{"compound": "CaSnO₃ (calcium metastannate)", "space_group": "P4/mbm, no. 127", "lab value": "CaSnO3 (perovskite, Pnma): optical gap 4.44 eV", "method": "r²SCAN+D3(BJ)", "calculated bandgap [eV]": 2.8}
{"compound": "tantalum molybdenum sulfide (TaMo₂S₄)", "space_group": "C2/m, no. 12", "system": "at the lattice parameters of VMo₂S₄", "method": "HSE06", "calculated bandgap [eV]": 0.0}